Simulation summary

Crystal; Space group; System; Functional; Result
orthorhombic BaO6SrZr2; Amm2; cell parameters taken from BaSrTi2O6; PBEsol; "wavenumber of the lowest-lying optical phonon at the Brillouin zone centre (negative if imaginary) 63.48 cm-1; mean high-frequency relative permittivity 4.870; long-wavelength index of refraction (isotropic average) 2.207"
ScInN2; P3m1; -1.5% biaxial strain in the (0001) plane; PBEsol; "wavenumber of the lowest-lying optical phonon at the Brillouin zone centre (negative if imaginary) 114.1 cm-1; mean high-frequency relative permittivity 6.842"
trigonal Al2Ga; P-3m1; +3% [0001] uniaxial strain, lateral dimensions fixed; PET-OMAD-S (machine-learned potential); wavenumber of the lowest-lying optical phonon at the Brillouin zone centre (negative if imaginary) 69.08 cm-1
zinc-blende SiGe; F-43m; -1% uniaxial strain along [111]; LDA; wavenumber of the lowest-lying optical phonon at the Brillouin zone centre (negative if imaginary) 417.8 cm-1
orthorhombic N3Sc2Y; Immm; +1% uniaxial deformation along [100]; PBEsol; wavenumber of the lowest-lying optical phonon at the Brillouin zone centre (negative if imaginary) 127.3 cm-1
L12 Pt3Sn; Pm-3m; -; PW91; wavenumber of the lowest-lying optical phonon at the Brillouin zone centre (negative if imaginary) 80.17 cm-1
TlYSn2O6; I-42m; -; MACE-MPA-0 (machine-learned potential); wavenumber of the lowest-lying optical phonon at the Brillouin zone centre (negative if imaginary) -166.8 cm-1
orthorhombic HfO4Zr; Pnc2; -; PBEsol; "wavenumber of the lowest-lying optical phonon at the Brillouin zone centre (negative if imaginary) 112.5 cm-1; mean high-frequency relative permittivity 4.942; long-wavelength index of refraction (isotropic average) 2.223"
AlB2-type magnesium diboride; -; +1.5% uniaxial deformation along [1-100]; r²SCAN; wavenumber of the lowest-lying optical phonon at the Brillouin zone centre (negative if imaginary) 333.9 cm-1
tetragonal HfO8Zr3; P-42m; -; PBEsol; "wavenumber of the lowest-lying optical phonon at the Brillouin zone centre (negative if imaginary) 98.51 cm-1; mean high-frequency relative permittivity 5.482; long-wavelength index of refraction (isotropic average) 2.341; signed birefringence (nε − nω) -0.120"
InGaAl2N4; P-42m; -; PBEsol; "wavenumber of the lowest-lying optical phonon at the Brillouin zone centre (negative if imaginary) 152.9 cm-1; mean high-frequency relative permittivity 5.691; long-wavelength index of refraction (isotropic average) 2.386"
GeZnO2; Cmmm; -; PBE; wavenumber of the lowest-lying optical phonon at the Brillouin zone centre (negative if imaginary) -180.9 cm-1
hcp Al; P63/mmc; -; PBE; wavenumber of the lowest-lying optical phonon at the Brillouin zone centre (negative if imaginary) 132.7 cm-1
omega-hafnium; -; -; PBE; wavenumber of the lowest-lying optical phonon at the Brillouin zone centre (negative if imaginary) 61.73 cm-1
L10 NiFe; P4/mmm; -; CHGNet 0.3.0 (machine-learned potential); wavenumber of the lowest-lying optical phonon at the Brillouin zone centre (negative if imaginary) 129.6 cm-1
orthorhombic CaK2O4Ti; Pmm2; -; MACE-MPA-0 (machine-learned potential); wavenumber of the lowest-lying optical phonon at the Brillouin zone centre (negative if imaginary) -436.5 cm-1